Relaxed structures from a DFT study of Mn on Ga's site at the coherent twin boundary on (111) in GaAs (F-43m); a rotation twin

They can include metastable forms, forms that only their symmetry keeps from distorting, and reference structures, such as a clean host or a free molecule. Many lattices were held, and may come from another functional. Learned potentials proposed many of the starting structures, and made any amorphous part.

A periodic cell with the fault and a point defect at one site (120 As, 119 Ga and 1 Mn atoms, charge -1, net moment 5 μB), relaxed in r2SCAN:
240
Lattice="12.0318 -6.9465 0 0 13.8931 0 0 0 32.7749" pbc="T T T"
As 6.016 -3.474 2.443
As 10.027 -3.474 2.444
As 0 0 2.444
As 4.009 -0.001 2.443
As 8.021 -0.001 2.437
As 2.004 3.473 2.444
As 6.015 3.472 2.443
As 10.026 3.474 2.444
As 0 6.947 2.443
As 4.011 6.946 2.437
As 8.022 6.946 2.444
As 2.005 10.42 2.444
Ga 8.022 -4.631 3.266
Ga 2.005 -1.158 3.27
Ga 6.017 -1.157 3.261
Ga 10.025 -1.157 3.261
Ga 0 2.315 3.269
Ga 4.01 2.315 3.266
Ga 8.021 2.313 3.261
Ga 2.007 5.79 3.261
Ga 6.014 5.789 3.262
Ga 10.027 5.789 3.27
Ga 0 9.262 3.266
Ga 4.011 9.26 3.261
As 8.023 -4.633 5.716
As 2.006 -1.159 5.719
As 6.02 -1.158 5.709
As 10.023 -1.155 5.709
As 0 2.316 5.718
As 4.008 2.314 5.715
As 8.019 2.311 5.709
As 2.008 5.792 5.709
As 6.012 5.789 5.71
As 10.025 5.788 5.719
As 0 9.264 5.716
As 4.012 9.258 5.71
Ga 4.018 -2.32 6.533
Ga 8.023 -2.317 6.543
Ga 6.014 1.156 6.543
Ga 10.027 1.16 6.543
Ga 0 4.639 6.532
Ga 4.009 4.63 6.543
Ga 8.014 4.626 6.533
Ga 2.006 8.106 6.543
Ga 6.018 8.103 6.544
Ga 10.027 -5.789 6.554
Ga 2.005 1.157 6.554
Ga 0 11.578 6.555
As 10.035 -5.794 9.015
As 4.024 -2.324 8.989
As 8.028 -2.319 9.007
As 1.997 1.153 9.015
As 6.011 1.153 9.007
As 10.025 1.164 9.007
As 0 4.646 8.988
As 4.004 4.628 9.007
As 8.008 4.623 8.989
As 2.007 8.111 9.007
As 6.021 8.099 9.007
As 0 11.587 9.015
Ga 8.03 -4.637 9.834
Ga 2.029 -1.172 9.843
Ga 6.02 -1.165 9.828
Ga 10.029 -1.151 9.828
Ga 0 2.343 9.842
Ga 4.001 2.309 9.833
Ga 8.013 2.314 9.828
Ga 2.002 5.795 9.827
Ga 6.011 5.781 9.828
Ga 10.003 5.775 9.843
Ga 0 9.272 9.833
Ga 4.018 9.261 9.828
As 8.035 -4.639 12.285
As 2.031 -1.172 12.268
As 6.033 -1.165 12.28
As 10.024 -1.139 12.28
As 0.001 2.349 12.266
As 3.998 2.308 12.285
As 8.007 2.304 12.28
As 2.008 5.808 12.28
As 6 5.782 12.28
As 10.001 5.774 12.267
As 0.001 9.278 12.285
As 4.026 9.251 12.28
Ga 6.03 -3.481 13.089
Ga 10.05 -3.459 13.076
Mn 0 0.004 13.087
Ga 4.011 -0.027 13.076
Ga 8.021 0 13.092
Ga 1.983 3.487 13.076
Ga 6.003 3.465 13.089
Ga 10.003 3.487 13.076
Ga 4.011 6.946 13.092
Ga 8.022 6.919 13.077
Ga 0 6.962 13.089
Ga 2.029 10.434 13.076
As 10.029 -3.483 15.545
As 4.002 0.001 15.545
As 2.003 3.464 15.545
As 10.033 3.48 15.545
As 8.031 6.948 15.545
As 1.999 10.426 15.544
As 6.018 -3.475 15.55
As 0.001 0 15.579
As 8.021 0 15.553
As 6.015 3.472 15.551
As 0 6.947 15.55
As 4.011 6.946 15.553
Ga 10.048 -5.802 16.383
Ga 4.007 -2.314 16.358
Ga 8.029 -2.321 16.36
Ga 1.984 1.145 16.383
Ga 6.007 1.153 16.36
Ga 10.027 1.167 16.36
Ga 0 4.625 16.358
Ga 4.002 4.625 16.36
Ga 8.025 4.632 16.358
Ga 2.005 8.113 16.36
Ga 6.025 8.099 16.36
Ga 0 11.602 16.382
As 10.016 -5.784 18.843
As 4.009 -2.316 18.823
As 8.02 -2.317 18.824
As 2.015 1.163 18.843
As 6.015 1.158 18.825
As 10.027 1.157 18.824
As 0 4.629 18.823
As 4.011 4.629 18.825
As 8.022 4.631 18.823
As 2.004 8.103 18.824
As 6.016 8.104 18.825
As 0 11.565 18.842
Ga 6.014 -1.159 19.638
Ga 10.026 -1.16 19.638
Ga -0.001 2.312 19.643
Ga 8.021 2.315 19.639
Ga 2.004 5.787 19.638
Ga 6.017 5.788 19.639
Ga 10.028 5.789 19.643
Ga 4.009 9.262 19.638
Ga 2.003 12.735 19.643
Ga 8.016 -4.629 19.652
Ga 4.015 2.317 19.652
Ga 0 9.255 19.651
As 8.016 -4.629 22.109
As 2.005 -1.159 22.103
As 6.015 -1.158 22.1
As 10.026 -1.159 22.099
As -0.001 2.316 22.103
As 4.014 2.317 22.109
As 8.021 2.315 22.1
As 2.005 5.788 22.099
As 6.016 5.788 22.1
As 10.025 5.788 22.103
As -0.001 9.257 22.108
As 4.01 9.262 22.1
Ga 6.012 -3.472 22.927
Ga 10.025 -3.473 22.925
Ga -0.001 0 22.924
Ga 4.01 -0.001 22.924
Ga 8.02 -0.001 22.922
Ga 2.005 3.473 22.924
Ga 6.018 3.474 22.927
Ga 10.025 3.472 22.924
Ga -0.001 6.943 22.927
Ga 4.01 6.946 22.922
Ga 8.02 6.946 22.925
Ga 2.005 10.418 22.924
As 6.014 -3.472 25.399
As 10.026 -3.473 25.397
As 0 0 25.396
As 4.011 0 25.397
As 8.021 0 25.395
As 2.005 3.474 25.397
As 6.017 3.474 25.399
As 10.026 3.473 25.397
As 0 6.945 25.398
As 4.01 6.947 25.395
As 8.02 6.947 25.397
As 2.005 10.42 25.397
Ga 8.021 -4.63 26.216
Ga 2.005 -1.157 26.216
Ga 6.016 -1.157 26.217
Ga 10.026 -1.157 26.217
Ga 0 2.316 26.216
Ga 4.011 2.316 26.216
Ga 8.022 2.316 26.217
Ga 2.006 5.789 26.217
Ga 6.016 5.79 26.218
Ga 10.026 5.789 26.216
Ga 0 9.262 26.215
Ga 4.01 9.262 26.217
As 8.021 -4.631 28.67
As 2.005 -1.157 28.671
As 6.016 -1.157 28.672
As 10.026 -1.157 28.671
As 0 2.316 28.671
As 4.01 2.316 28.67
As 8.021 2.316 28.672
As 2.005 5.789 28.672
As 6.015 5.789 28.672
As 10.026 5.789 28.671
As 0 9.263 28.67
As 4.01 9.262 28.672
Ga 10.027 -5.788 29.49
Ga 4.011 -2.315 29.49
Ga 8.021 -2.316 29.49
Ga 2.005 1.158 29.49
Ga 6.015 1.159 29.49
Ga 10.027 1.159 29.489
Ga 0 4.632 29.49
Ga 4.01 4.631 29.49
Ga 8.021 4.632 29.49
Ga 2.005 8.105 29.49
Ga 6.017 8.105 29.49
Ga 0 11.578 29.49
As 10.026 -5.789 31.945
As 4.01 -2.315 31.944
As 8.021 -2.316 31.944
As 2.005 1.158 31.944
As 6.015 1.158 31.944
As 10.027 1.159 31.943
As 0 4.631 31.944
As 4.01 4.63 31.944
As 8.021 4.631 31.945
As 2.005 8.105 31.944
As 6.017 8.105 31.944
As 0 11.578 31.944
Ga 6.016 -3.473 32.766
Ga 10.027 -3.473 32.766
Ga 0 0 32.767
Ga 4.01 0 32.766
Ga 8.021 0.001 32.761
Ga 2.005 3.473 32.766
Ga 6.016 3.473 32.765
Ga 10.027 3.474 32.766
Ga 0 6.947 32.765
Ga 4.011 6.947 32.761
Ga 8.022 6.947 32.766
Ga 2.005 10.42 32.766

A periodic cell with the fault and a point defect at one site (120 As, 119 Ga and 1 Mn atoms, charge -1, net moment 5 μB), relaxed in r2SCAN:
240
Lattice="12.0318 -6.9465 0 0 13.8931 0 0 0 32.7749" pbc="T T T"
Ga 0.003 0 0.002
Ga 4.011 -0.001 0.003
Ga 2.007 3.471 0.003
As 6.011 -3.471 2.442
As 10.015 -3.467 2.423
As 0.009 0.004 2.45
As 8.016 0.002 2.442
As 6.027 3.478 2.426
As 10.033 3.476 2.441
As 0.001 6.939 2.442
As 4.011 6.939 2.441
As 8.028 6.949 2.441
As 2.006 10.405 2.423
As 4.003 0.004 2.451
As 2.006 3.462 2.451
Ga 8.018 -4.626 3.259
Ga 12.009 -4.619 3.276
Ga 6.007 -1.153 3.268
Ga 10.02 -1.158 3.259
Ga 4.033 2.327 3.279
Ga 8.026 2.321 3.259
Ga 2.006 5.777 3.268
Ga 6.024 5.789 3.259
Ga 10.037 5.794 3.267
Ga 0.004 9.255 3.259
Ga 4.008 9.255 3.259
Ga 2.006 12.708 3.276
As 12.003 -4.616 5.7
As 6.001 -1.15 5.72
As 10.011 -1.147 5.711
As 4.026 2.325 5.704
As 8.036 2.322 5.711
As 12.028 2.296 5.711
As 2.005 5.772 5.719
As 6.029 5.799 5.711
As 10.04 5.797 5.719
As 4.012 9.244 5.711
As 8.002 9.268 5.711
As 2.004 12.706 5.7
Ga 10.025 -5.76 6.514
Ga 8.008 -2.308 6.526
Ga 12.006 -2.329 6.514
Mn 1.993 1.153 6.544
Ga 6.013 1.188 6.513
Ga 10.025 1.157 6.53
Ga 4.035 4.614 6.513
Ga 8.034 4.639 6.525
Ga 2.004 8.09 6.526
Ga 6.014 8.104 6.53
Ga 0.024 11.563 6.514
Ga 3.985 11.563 6.514
As 10.035 -5.781 8.996
As 8.02 -2.314 9
As 12.029 -2.326 8.997
As 2.005 1.159 9.042
As 6.006 1.165 8.996
As 10.025 1.159 9.003
As 4.011 4.62 8.995
As 8.021 4.633 9
As 2.004 8.104 9
As 6.015 8.105 9.003
As 0.01 11.583 8.996
As 3.999 11.583 8.996
Ga 8.027 -4.634 9.814
Ga 6.008 -1.154 9.805
Ga 10.032 -1.162 9.814
Ga 2.004 -1.134 9.842
Ga 0.019 2.304 9.842
Ga 3.99 2.305 9.842
Ga 8.012 2.313 9.813
Ga 2.004 5.782 9.805
Ga 6.008 5.784 9.814
Ga 10.032 5.793 9.805
Ga 0 9.27 9.814
Ga 4.008 9.271 9.814
As 8.02 -4.627 12.276
As 12.021 -4.624 12.299
As 6.012 -1.155 12.27
As 10.023 -1.157 12.276
As 4.02 2.323 12.299
As 8.021 2.32 12.276
As 2.004 5.787 12.27
As 6.017 5.789 12.276
As 10.029 5.792 12.27
As 0.001 9.262 12.276
As 4.008 9.262 12.276
As 2.004 12.725 12.299
Ga 6.013 -3.47 13.088
Ga 10.02 -3.469 13.104
Ga 0 0.002 13.097
Ga 4.008 0.002 13.097
Ga 8.017 0.002 13.088
Ga 2.004 3.473 13.097
Ga 6.02 3.477 13.105
Ga 10.027 3.477 13.088
Ga -0.001 6.945 13.089
Ga 4.009 6.945 13.088
Ga 8.023 6.948 13.088
Ga 2.004 10.415 13.104
As 12.03 -6.946 15.558
As 6.014 -3.471 15.551
As 10.021 -3.469 15.562
As 4.011 0 15.558
As 8.019 0.002 15.551
As 2.005 3.476 15.558
As 6.02 3.477 15.563
As 10.026 3.475 15.55
As 0 6.947 15.551
As 4.01 6.947 15.551
As 8.021 6.948 15.55
As 2.005 10.415 15.562
Ga 10.024 -5.788 16.372
Ga 4.01 -2.316 16.372
Ga 8.016 -2.312 16.374
Ga 12.03 -2.314 16.372
Ga 2.004 1.159 16.371
Ga 6.016 1.159 16.372
Ga 10.026 1.159 16.367
Ga 4.01 4.633 16.372
Ga 8.024 4.634 16.374
Ga 12.031 4.631 16.372
Ga 2.004 8.101 16.374
Ga 6.015 8.106 16.367
As 10.026 -5.788 18.831
As 4.011 -2.315 18.831
As 8.019 -2.313 18.832
As 2.006 1.159 18.83
As 6.017 1.158 18.831
As 10.027 1.159 18.827
As 0 4.632 18.831
As 4.011 4.633 18.831
As 8.024 4.633 18.832
As 2.006 8.102 18.832
As 6.016 8.105 18.827
As 0 11.577 18.831
Ga 8.02 -4.63 19.647
Ga 2.005 -1.157 19.647
Ga 10.026 -1.156 19.647
Ga 0 2.316 19.647
Ga 4.011 2.316 19.647
Ga 8.022 2.317 19.647
Ga 6.017 5.79 19.647
Ga 0 9.261 19.647
Ga 4.011 9.262 19.647
Ga 6.015 -1.157 19.65
Ga 2.005 5.788 19.65
Ga 10.028 5.79 19.65
As 8.022 -4.631 22.103
As 2.006 -1.158 22.102
As 6.017 -1.158 22.105
As 10.028 -1.157 22.103
As 0.001 2.315 22.102
As 4.012 2.316 22.102
As 8.023 2.316 22.103
As 2.006 5.788 22.105
As 6.018 5.789 22.103
As 10.028 5.789 22.105
As 0.001 9.262 22.103
As 4.012 9.262 22.103
Ga 6.017 -3.474 22.929
Ga 10.027 -3.473 22.928
Ga 0.002 0 22.928
Ga 4.011 0 22.928
Ga 8.022 0 22.928
Ga 2.006 3.472 22.928
Ga 6.017 3.473 22.928
Ga 10.028 3.473 22.928
Ga 0.001 6.946 22.929
Ga 4.012 6.946 22.928
Ga 8.022 6.947 22.928
Ga 2.006 10.419 22.928
As 6.018 -3.474 25.396
As 10.028 -3.474 25.396
As 0.003 0 25.395
As 4.011 0 25.395
As 8.023 0 25.396
As 2.007 3.472 25.395
As 6.018 3.473 25.396
As 10.028 3.472 25.396
As 0.002 6.946 25.396
As 4.013 6.946 25.396
As 8.023 6.946 25.396
As 2.007 10.419 25.396
Ga 8.023 -4.631 26.219
Ga 2.007 -1.158 26.219
Ga 6.017 -1.157 26.217
Ga 10.029 -1.158 26.22
Ga 0.003 2.315 26.219
Ga 4.013 2.315 26.219
Ga 8.023 2.315 26.22
Ga 2.007 5.787 26.216
Ga 6.018 5.788 26.22
Ga 10.03 5.789 26.217
Ga 0.002 9.262 26.219
Ga 4.013 9.262 26.22
As 8.023 -4.632 28.67
As 2.007 -1.158 28.67
As 6.015 -1.157 28.666
As 10.028 -1.159 28.67
As 0.003 2.314 28.67
As 4.012 2.314 28.67
As 8.023 2.315 28.67
As 2.007 5.785 28.666
As 6.018 5.788 28.67
As 10.03 5.789 28.666
As 0.002 9.261 28.67
As 4.012 9.261 28.67
Ga 10.029 -5.79 29.492
Ga 4.013 -2.316 29.492
Ga 8.019 -2.314 29.487
Ga 2.007 1.157 29.496
Ga 6.017 1.157 29.492
Ga 10.029 1.157 29.493
Ga 0.003 4.63 29.492
Ga 4.012 4.629 29.492
Ga 8.026 4.632 29.488
Ga 2.007 8.099 29.487
Ga 6.018 8.104 29.493
Ga 0.002 11.578 29.492
As 10.031 -5.789 31.942
As 4.01 -2.315 31.942
As 8.016 -2.313 31.936
As 2.007 1.157 31.947
As 6.015 1.157 31.943
As 10.028 1.157 31.944
As 0.002 4.628 31.943
As 4.011 4.627 31.943
As 8.029 4.634 31.937
As 2.007 8.095 31.936
As 6.017 8.103 31.944
As 0.004 11.578 31.942
Ga 6.014 -3.473 32.766
Ga 10.02 -3.469 32.755
Ga 8.02 0.001 32.766
Ga 6.025 3.477 32.757
Ga 10.032 3.474 32.765
Ga 0.001 6.942 32.766
Ga 4.013 6.942 32.765
Ga 8.026 6.948 32.765
Ga 2.007 10.409 32.755

A periodic cell with the fault and a point defect at one site (120 As, 119 Ga and 1 Mn atoms, charge -1, net moment 5 μB), relaxed in r2SCAN:
240
Lattice="12.0318 -6.9465 0 0 13.8931 0 0 0 32.7749" pbc="T T T"
As 10.025 -3.471 2.438
As 0.003 0.001 2.442
As 4.012 0.004 2.446
As 8.021 0.001 2.442
As 12.03 0.001 2.438
As 2.01 3.471 2.446
As 6.014 3.471 2.447
As 10.03 3.475 2.438
As 4.012 6.945 2.442
As 8.025 6.947 2.438
As 2.007 10.417 2.438
As 6.016 10.417 2.438
Ga 8.023 -4.631 3.262
Ga 6.016 -1.162 3.262
Ga 10.026 -1.156 3.265
Ga -0.001 2.319 3.261
Ga 4.012 2.316 3.295
Ga 8.025 2.319 3.262
Ga 2.002 5.79 3.262
Ga 6.022 5.79 3.262
Ga 10.03 5.79 3.265
Ga 0.002 9.262 3.262
Ga 4.012 9.26 3.265
Ga 2.009 12.732 3.261
As 8.023 -4.631 5.711
As 12.028 -4.629 5.706
As 6.017 -1.163 5.707
As 10.028 -1.158 5.715
As 4.012 2.316 5.741
As 8.027 2.318 5.707
As 2.003 5.791 5.707
As 6.021 5.791 5.707
As 10.028 5.789 5.715
As 0.001 9.262 5.711
As 4.012 9.262 5.715
As 2.006 12.73 5.706
Ga 10.027 -5.787 6.54
Ga 4.012 -2.314 6.544
Ga 8.022 -2.317 6.54
Ga 10.029 1.159 6.54
Ga 0.003 4.631 6.544
Ga 8.022 4.631 6.544
Ga 2.005 8.104 6.54
Ga 6.019 8.105 6.54
Ga 0.003 11.576 6.54
Ga 1.987 1.147 6.552
Ga 6.037 1.147 6.555
Ga 4.012 4.653 6.555
As 4.011 -2.299 9.009
As 8.036 -2.329 9.006
As 1.97 1.137 8.99
As 6.044 1.141 8.992
As 10.044 1.151 9.006
As 0.014 4.622 9.009
As 8.007 4.622 9.01
As 12.017 4.617 9.006
As 4.01 4.664 8.992
As 2.002 8.123 9.006
As 6.02 8.123 9.006
As 10.007 8.097 9.006
Ga 12.028 -4.659 9.805
Ga 8.02 -4.632 9.823
Ga 10.04 -1.166 9.815
Ga 6.04 -1.145 9.805
Mn 4.003 2.311 9.813
Ga 8.021 2.287 9.805
Ga 2.028 5.803 9.805
Ga 5.992 5.802 9.805
Ga 10.013 5.78 9.815
Ga 0 9.261 9.823
Ga 4.01 9.277 9.815
Ga 1.98 12.746 9.805
As 8.021 -4.631 12.281
As 2.012 -1.151 12.271
As 6.009 -1.151 12.271
As 10.027 -1.159 12.275
As 0.009 2.318 12.271
As 4.01 2.316 12.305
As 8.012 2.318 12.271
As 2.007 5.779 12.271
As 6.013 5.78 12.271
As 10.025 5.788 12.275
As 0 9.262 12.281
As 4.01 9.263 12.275
Ga 6.014 -3.464 13.085
Ga 10.035 -3.478 13.086
Ga 0.003 0.002 13.082
Ga 4.01 0.025 13.108
Ga 8.017 0.002 13.083
Ga 2.026 3.46 13.109
Ga 5.994 3.46 13.108
Ga 10.017 3.468 13.086
Ga 0.007 6.94 13.086
Ga 4.01 6.942 13.083
Ga 8.013 6.94 13.086
Ga 2.005 10.429 13.086
As 0.001 0.001 15.547
As 8.019 0 15.547
As 12.029 -0.001 15.55
As 10.026 3.475 15.55
As 4.01 6.945 15.547
As 6.014 10.418 15.55
As 10.026 -3.472 15.55
As 4.01 -0.012 15.568
As 1.994 3.479 15.568
As 6.026 3.479 15.568
As 8.022 6.945 15.55
As 2.006 10.419 15.55
Ga 10.027 -5.789 16.363
Ga 8.019 -2.315 16.363
Ga 12.026 -2.313 16.378
Ga 2.006 1.158 16.369
Ga 6.013 1.158 16.369
Ga 10.024 1.158 16.363
Ga 4.01 4.629 16.369
Ga 8.025 4.633 16.378
Ga 2.004 8.102 16.363
Ga 6.015 8.102 16.363
Ga 0 11.579 16.363
Ga 4.01 11.571 16.378
As 10.026 -5.789 18.826
As 8.02 -2.315 18.826
As 12.027 -2.313 18.836
As 2.004 1.157 18.83
As 6.017 1.157 18.83
As 10.025 1.158 18.826
As 4.01 4.632 18.83
As 8.025 4.633 18.836
As 2.005 8.103 18.825
As 6.015 8.103 18.826
As 0 11.578 18.825
As 4.01 11.572 18.836
Ga 8.02 -4.631 19.642
Ga 12.03 -4.631 19.645
Ga 6.015 -1.159 19.646
Ga 10.022 -1.156 19.648
Ga 4.01 2.315 19.643
Ga 8.021 2.315 19.646
Ga 2.004 5.789 19.646
Ga 6.015 5.789 19.646
Ga 10.029 5.791 19.647
Ga -0.001 9.262 19.642
Ga 4.01 9.258 19.648
Ga 2.004 12.734 19.645
As 8.02 -4.631 22.1
As 12.03 -4.631 22.103
As 2.004 -1.158 22.103
As 6.016 -1.159 22.103
As 10.024 -1.157 22.104
As 4.01 2.315 22.101
As 8.021 2.315 22.103
As 2.004 5.789 22.103
As 6.015 5.789 22.103
As 10.028 5.79 22.104
As -0.001 9.262 22.1
As 4.01 9.26 22.104
Ga 10.025 -3.473 22.925
Ga 0 0 22.928
Ga 4.01 0 22.925
Ga 8.019 0 22.928
Ga 12.03 0 22.926
Ga 2.004 3.473 22.925
Ga 6.015 3.473 22.926
Ga 10.026 3.473 22.925
Ga 4.01 6.945 22.928
Ga 8.021 6.947 22.925
Ga 2.004 10.419 22.925
Ga 6.015 10.419 22.926
As 6.016 -3.473 25.396
As 10.026 -3.473 25.395
As 0 0 25.397
As 4.011 0 25.395
As 8.021 0 25.397
As 2.005 3.473 25.395
As 6.016 3.473 25.395
As 10.026 3.473 25.395
As 0 6.947 25.396
As 4.01 6.946 25.398
As 8.021 6.947 25.395
As 2.005 10.42 25.395
Ga 8.021 -4.631 26.217
Ga 2.006 -1.157 26.217
Ga 6.016 -1.157 26.217
Ga 10.027 -1.158 26.217
Ga 0.001 2.316 26.217
Ga 4.011 2.316 26.217
Ga 8.021 2.316 26.217
Ga 2.005 5.789 26.217
Ga 6.016 5.789 26.217
Ga 10.027 5.789 26.217
Ga 0 9.262 26.217
Ga 4.011 9.263 26.218
As 8.022 -4.631 28.67
As 2.006 -1.157 28.67
As 6.016 -1.157 28.67
As 10.027 -1.158 28.67
As 0.001 2.316 28.67
As 4.011 2.316 28.67
As 8.021 2.316 28.67
As 2.006 5.788 28.67
As 6.016 5.789 28.67
As 10.026 5.789 28.67
As 0 9.262 28.67
As 4.011 9.263 28.67
Ga 10.028 -5.788 29.489
Ga 4.011 -2.315 29.491
Ga 8.021 -2.315 29.489
Ga 2.006 1.158 29.491
Ga 6.016 1.158 29.491
Ga 10.027 1.158 29.489
Ga 0.001 4.631 29.491
Ga 4.011 4.631 29.492
Ga 8.021 4.631 29.492
Ga 2.006 8.104 29.489
Ga 6.016 8.104 29.49
Ga 0.001 11.578 29.489
As 10.028 -5.788 31.941
As 4.011 -2.314 31.944
As 8.021 -2.315 31.941
As 2.006 1.158 31.944
As 6.016 1.158 31.944
As 10.026 1.159 31.942
As 0.002 4.631 31.944
As 4.012 4.631 31.944
As 8.021 4.631 31.944
As 2.006 8.103 31.941
As 6.017 8.103 31.942
As 0.002 11.578 31.941
Ga 6.016 -3.474 32.763
Ga 10.026 -3.471 32.763
Ga 0.001 0.001 32.766
Ga 4.012 0.002 32.77
Ga 8.022 0.001 32.766
Ga 2.008 3.473 32.77
Ga 6.016 3.473 32.771
Ga 10.029 3.475 32.763
Ga -0.001 6.947 32.763
Ga 4.012 6.947 32.766
Ga 8.024 6.947 32.763
Ga 2.007 10.418 32.763
